Simulation summary

HSEsol predicts that WFe<sub>4</sub>TeO<sub>12</sub> (space group Cmmm, orthorhombic) (on the lattice of Fe4TeSeO12) has a net magnetic moment of 0.2 μB per atom. GGA-PBEsol gives Ga<sub>8</sub>Ru<sub>4</sub>Gd (space group I4/mmm, tetragonal) (+3% biaxial strain in the (001) plane) a net magnetic moment of 0.4 μB per atom. DFT-LDA predicts that a sheet of VHfS<sub>4</sub> has a net magnetic moment of 0.2 μB per atom. rev-vdW-DF2 predicts that FeBaCO<sub>2</sub> (space group P4/mmm, tetragonal) has a net magnetic moment of 0.3 μB per atom. PBE+U predicts that 4H-Mn<sub>2</sub>SrBaO<sub>6</sub> has a net magnetic moment of 0.0 μB per atom. r2SCAN+rVV10 gives V<sub>2</sub>NdCaO<sub>5</sub> (space group P4/mmm, tetragonal) (on the lattice of BaNdV2O5) (remark: doubtful) a net magnetic moment of 0.7 μB per atom. PBE+U gives Li2VF5 (space group C2/c) a net magnetic moment of 0.2 μB per atom. LDA (VWN) gives AlMn<sub>2</sub>B<sub>2</sub> MAB phase a net magnetic moment of 0.1 μB per atom. GGA-PBEsol predicts that Fe<sub>2</sub>BiTiO<sub>6</sub> (space group R3, rhombohedral) (-2% biaxial strain in the (11-20) plane) has a net magnetic moment of 0.0 μB per atom. r²SCAN gives VWNb<sub>2</sub>O<sub>8</sub> (space group Cmm2, orthorhombic) (-4.5% biaxial strain in the (001) plane, other dimensions held) a net magnetic moment of 0.2 μB per atom. GGA-PBEsol predicts that Ga<sub>2</sub>Co<sub>6</sub>Mn<sub>3</sub>Si (space group I4/mmm, tetragonal) has a net magnetic moment of 1.1 μB per atom. GGA-PBEsol predicts that KLaCrO4 (space group I4mm) has a net magnetic moment of 0.3 μB per atom.